ωB97M-V/SMD//B3LYP-D4 with no outer waters run on substitution of Br⁻ for H₂O in [NiBr(H₂O)₅]⁺ to form [NiBr₂(H₂O)₄] in aqueous solution (remark: this method missed its lab check; the method's mean absolute error on like measurements is 9.3 log units) finished: log stability constant (log₁₀ K) at 25 °C = 3.9, standard free energy of reaction (ΔG°_r, 25 °C) = -22.4 kJ/mol
r2SCAN+rVV10//rev-vdW-DF2 run on the reaction Ni(CH2CHCH2)(Cp)* → Ni(cyclo[CCHCHCHCH])(CH2CHCH2)* + H* on Al/Ni-terminated NiAl(110) precovered with 22.4 Ni per nm², 0.94 nm² cell (remark: the same calculation in rev-vdW-DF2 missed its lab check on clean surfaces' barriers; the barrier may be too high, as the path starts above the reactants' lowest state; may include the slab's own magnetism; only an estimate, as no saddle converged) finished: energy of the activated complex relative to the reactant in the gas phase = -2.49 eV
a mean-field microkinetic model on RPBE//rev-vdW-DF2 (worse than guessing on published processes) run on thermal ALD of RhAl on Al/Rh-terminated RhAl(110) from Rh(CH2CHCH2)(CO)2, then AlI3, then H2, doses: 10 Pa for 2 s then 100 Pa for 10 s then 100 Pa for 10 s, with 5 s purges (remark: this model missed its lab check; the window may not be saturated; the model has no sink for the precursor's carbon, so any that stays limits growth; the window has gaps) finished: lower limit of the ALD temperature window (scanned from 50 to 400 °C) = 175 °C
PBEsol ΔSCF on HSE06 geometries run on amorphous InGaZnO₄ capped with amorphous HfO₂, In atom (bonded to 5 O at 2.03 to 2.26 Å; 3.2 Å from the defect's centre; 0.2 Å into the amorphous InGaZnO4 from the interface) at an O vacancy (charge +2; 1.9 Å into the amorphous HfO2 from the interface) in a stack (remark: atoms' shifts narrowly missed their lab check; one small model of the interface; includes a wider rearrangement of the stack; atoms move off their sites; the defect has rebonded away from its first site) finished: In 3d core-level shift (CLS) referenced to the same atom in the defect-free cell = 0.10 eV, initial-state part of the defect-induced In 3d BE shift (same atom, with vs. without the defect) = 0.09 eV, In 3d chemical shift due to final-state effects, relative to the same atom in the defect-free system = 0.01 eV
DFT (r2SCAN) run on N replacing O near the interface of an amorphous HfO₂ layer on amorphous InGaZn₄O₇, 1.7 Å into the amorphous HfO2 from interface 2, at a site bonded to 3 Hf (remark: one site in one model; includes a wider rearrangement of the stack; the same calculation in HSE06 missed its lab check) finished: U_eff (q = 0) = -0.48 eV
DD-PBE0 on HSE06 geometries run on c-boron nitride, complex formed by a vacancy on the B sublattice and B-site Si, charge -1, spin 1/2, about Cs symmetry, nucleus: Si with 4 N at 1.62 to 1.74 Å, part of the defect, 3.97 Å from the atom with the most spin finished: N↑ − N↓ in the atom's Voronoi cell = 0.004 electrons
BEEF-vdW on rescaled rev-vdW-DF2 geometries run on diffusion of subsurface S toward the Si-terminated PtSi(011) surface, axes b < a < c, 1.3 S atoms/nm², from its most stable site 2.37 to 4.73 Å deep to that up to 2.37 Å deep (remark: not checked against measurements; metastable, as a structure with a displaced host atom lies lower; the saddle leads to a state with a displaced host atom; not the effective barrier, as the route passes a lower minimum that would trap the atom) finished: saddle-point energy relative to the initial site, ZPE not included = 0.49 eV
DFT (r2SCAN) run on 4H-silicon carbide (No. 186), complex formed by a H interstitial and Si-site As, on the quasi-cubic site of Si, net spin 1 μB at charge +1 and 0 μB at charge 0, in a metastable form at charge 0 (remark: one charge is never the lowest (negative U); such barriers missed their lab check, and real ones can be far lower) finished: classical electron trapping barrier from configuration-coordinate potential energy curves, defect charge +1 before capture = 0.64 eV, nonradiative electron capture barrier in the Marcus approximation, charge state +1 before capture = 0.46 eV, classical barrier for hole capture at charge state 0 (configuration-coordinate diagram) = 0.09 eV, activation barrier for capture of a hole at charge 0, Marcus model = 0.07 eV
DFT (PBEsol) run on amorphous InGaZnO4 with 6.9 OH per nm², band of the Ga-O stretch of OH bonded to Ga (mixed with the bend of OH bonded to two Zn; the lower in wavenumber of 2 such; one mode per cell) at the reacting site before the step O-HfCl3* + H2O → O-HfCl2(OH)* + HCl (earlier: HfCl4 binds at O-H and loses Cl as HCl), 1.2 nm² cell (remark: one small patch, and a learned potential made the glass; other bonds also changed, which the equation doesn't show) finished: mean length of the bonds involved in the stretch = 1.816 angstrom
DD-PBE0 on HSE06 geometries run on HfO2 (Pca21), C on O's site next to Ti on Hf's site, charge -1, spin 1/2, on the O site with 3 Hf at a mean 2.10 Å, about C1 symmetry, nucleus: O with 3 Hf at 2.08 to 2.18 Å and 1 Ti at 2.38 Å, 2.79 Å from the atom with the most spin (remark: this charge is never the stable one; the electron may be partly the host's own) finished: isotropic part of the ¹⁷O hyperfine tensor = -19.2 MHz, electron–nuclear dipolar coupling constant T for ¹⁷O (A∥ = A_iso + 2T) = -4.44 MHz, nuclear quadrupole coupling constant of ¹⁷O = -1.45 MHz, N↑ − N↓ in the atom's Voronoi cell = 0.033 electrons
DFT (r2SCAN) run on a-In–Ga–Zn–O with cation ratio In:Ga:Zn = 2:1:1, In atom (bonded to 6 O; to 5 O without the defect; 3.45 Å from the defect) at interstitial H (charge -1; as a hydroxyl; nearest metals Zn at 2.6 Å, In at 2.7 Å, In at 3.0 Å, In at 3.1 Å and In at 3.1 Å) (remark: not checked against measurements; a learned potential made the glass; metals trap two of the electrons, and in HSE06 such forms are almost never as stable as charge +1; includes a lasting rearrangement of the glass; without the cell's charged background, about 0.2 eV higher per unit of positive charge; with the core hole its sign may differ) finished: initial-state In 1s binding energy relative to the average for indium in the defect-free film = -0.25 eV, initial-state In 1s core-level binding energy shift relative to the same atom in the defect-free structure = -0.14 eV
r2SCAN-D4/SMD//B3LYP-D4 run on the aqueous cleavage of the Si-O bond of Si(CH3)(OH)2-OSiH3 (a cluster model of a low-k organosilicate) by H3PO4, 6 further explicit waters, etchant at 1 mol/L, associative path (remark: this method missed its lab check; the change with temperature is unreliable) finished: log10(k_Eyring/s⁻¹) per bond at 80 °C with 1 mol/L etchant = 1.1, log10(k_Eyring/s⁻¹) per bond at 160 °C with 1 mol/L etchant = 1.4
r2SCAN+rVV10 run on initially bare Ag(111), after adsorbing 6.9 H per nm², 0.86 nm² cell (remark: this method missed its lab check on level shifts) finished: surface work function = 4.74 eV, shift in work function (ΔΦ) caused by the surface modification = 0.23 eV
PBEsol on r2SCAN+rVV10 geometries run on short-circuited metal-insulator-metal stack of Rh(110), monoclinic P21/c Hf₀.₅Zr₀.₅O₂(001) and Rh(110), 8 cation planes thick, ordered alloy, clamped to the polar phase's lattice, twofold axis a along the polar phase's long axis, fcc Rh strained to fit the film, abrupt single-domain model (remark: the same calculation in HSE06 missed its lab check) finished: ΦBn averaged over both interfaces = 1.23 eV, hole injection barrier averaged over the top and bottom electrodes = 2.55 eV
BEEF-vdW on rev-vdW-DF2 geometries run on clean W(110), ordered monolayer of the thiol C18H38S (R-SH → RS* + ½ H2, R = octadecyl), 4.04 molecules per nm², 2 per cell (remark: this kind of calculation missed its lab check; such changes were mostly too negative) finished: work function difference (coated minus uncoated) = -2.08 eV
HSE06 on r2SCAN geometries run on amorphous In-Ga-O with In:Ga = 1:2, Ga atom (with a share of the trapped electrons; neighbours O at 1.87, 1.99, 2.02 and 2.02 Å; nearest metal In at 2.96 Å; 1.79 Å from the defect) at an O vacancy (charge 0; the missing O was bonded to 3 In and 1 Ga; nearest metals Ga at 1.8 Å, In at 2.0 Å, In at 2.0 Å, In at 2.8 Å and In at 3.6 Å) (remark: such values missed their lab check; a learned potential made the glass; the sign means little, as η is near 1) finished: NQCC C_Q for Ga-71 = 9.9 MHz, electric field gradient asymmetry parameter = 0.99
harmonic transition-state theory on rev-vdW-DF2 run on MoO₂I₂* → MoO₂I* + I* on Mo(111) (remark: this method missed its lab check on barriers; a bond is so stretched that an adsorbate may be little more than its pieces; it probably has a faster way to split) finished: decadic logarithm of the forward rate coefficient in s⁻¹ at 200 °C = 7.0, decadic logarithm of the forward rate coefficient in s⁻¹ at 300 °C = 7.9, decadic logarithm of the forward rate coefficient in s⁻¹ at 400 °C = 8.6
DFT (r2SCAN) run on a-In–Ga–Zn–O with cation ratio In:Ga:Zn = 1:3:2, O atom (bonded to 2 Ga and 1 Zn; 3.41 Å from the defect) at an O vacancy with one H 3.9 Å away (charge -1; as H on metal; the missing O was bonded to 2 Ga and 1 Zn; the metals nearest to the vacant site are Zn at 1.2 Å, Ga at 1.8 Å, Ga at 2.2 Å, Zn at 3.1 Å and Zn at 3.6 Å) (remark: not checked against measurements; a learned potential made the glass; metals trap two of the electrons, and in HSE06 such forms are almost never as stable as charge +1; includes a lasting rearrangement of the glass; without the cell's charged background, about 0.2 eV higher per unit of positive charge; with the core hole its sign may differ) finished: initial-state O 1s binding energy relative to the average for oxygen in the defect-free film = -0.34 eV, initial-state O 1s core-level binding energy shift relative to the same atom in the defect-free structure = 0.17 eV
DFT (PBEsol) run on zirconium silicate (ZrSiO₄) (No. 141), Al interstitial, in the lowest form on its migration path (remark: not checked against measurements) finished: relaxation volume for q = +3, EF at the VBM = 8.7 Å³, charge-state +3 relaxation volume, Fermi level pinned to the conduction band edge = 21.1 Å³
PBEsol on r2SCAN+rVV10 geometries run on freestanding (111) film of cubic-phase CeO₂ (fluorite, space group Fm-3m) with a thickness of 5 cation layers, with 3 × (O replaced by 2 F) on each face per 51 Å² cell (remark: not checked against measurements) finished: surface energy (mean of both faces, relative to the crystal and free HF and H2O at 0 K) = -0.32 J/m2, energy relative to the bulk cubic (fluorite, Fm-3m) phase and free HF and H2O at 0 K = -102.2 meV per cation, E_sub per substitution of 2 F for one O on the pristine slab, using HF and producing H₂O (negative when energetically favoured) = -1.218 eV, unsigned vacuum potential jump ΔV_vac between opposite faces = 0.00 eV
DFT (r2SCAN) run on P on Si's site near the interface of SiO2 on Si0.75Ge0.25(001) strained to Si, 1.1 Å into the amorphous SiO2 from interface 1, at a site bonded to 4 O (remark: one site in one model; one charge is only metastable; the same calculation in HSE06 missed its lab check) finished: E(+1/0) − EV, with EV of Si₀.₇₅Ge₀.₂₅ = 1.33 eV, E(+1/-1) − EV, with EV of Si₀.₇₅Ge₀.₂₅ = 0.60 eV, E(0/-1) − EV, with EV of Si₀.₇₅Ge₀.₂₅ = -0.12 eV
rev-vdW-DF2//r2SCAN+rVV10 run on five-coordinate site of α-AlF₃(011̄2), ligand transfer F* + AlCl(CH3)2 → Cl* + AlF(CH3)2, which hands Cl to a top Al atom (originally bonded to 5 F), 1.92 nm² cell (remark: not checked against measurements) finished: energy of the deepest minimum found relative to the separated reactants = -2.44 eV
HSE06 (partly with r2SCAN force constants) + T-matrix and Boltzmann transport run on monoclinic zirconia (No. 14), Zr-site Fe, charge -1, 5 unpaired electrons, no free-carrier scattering, 1e20 defects/cm³, averaged over directions (remark: the same calculation in r2SCAN missed its lab check on dopants that give free carriers; leaves out scattering by the defect's spin or reorientation; the host's anharmonic force constants fit less well than usual) finished: lattice thermal conductivity κL at room temperature in the mass-only approximation for defect scattering = 10.5 W/m-K
optB86b-vdW run on 2L-HfS₂ (antiparallel, AbC AcB → AbC BaC sliding), under a vertical pressure of 8 GPa, sites lettered from the bottom, anions in capitals (remark: not checked against measurements) finished: maximum shear stress along the interlayer sliding path = 1148 MPa